Calculated properties

Compound & Space group & System & Method & Average electron effective mass [m₀] \\
\hline
Hf2SnSSe5 & P3m1, no. 156 & (0001) plane strained biaxially by +2%, remaining dimensions unchanged & HSE06+D3 & 0.46 \\
Ga4B2N4AsP & Cm, no. 8 & - & r2SCAN meta-GGA & 0.23 \\